Simulation summary

Crystal & System & Theory & Remark & ΔE$_{B}$(O 1s, initial state) with respect to the pristine-film O average [eV] & Initial-state ΔBE(O 1s) vs. the same atom without the defect [eV] \\
\hline
amorphous InGaZnO4 of low density (4.75 g/cm³) & O atom (bonded to 2 Ga and 1 Zn; 3.08 Å from the defect) at interstitial H (charge -1; as a hydroxyl; nearest metals Zn at 2.3 Å, Ga at 2.3 Å, In at 2.6 Å, In at 2.8 Å and In at 2.8 Å) & r2SCAN meta-GGA & not checked against measurements; a learned potential made the glass; it may ionize in a larger cell; metals trap two of the electrons, and in HSE06 such forms are almost never as stable as charge +1; includes a lasting rearrangement of the glass; without the cell's charged background, about 0.2 eV higher per unit of positive charge; with the core hole its sign may differ & 0.40 & -0.22 \\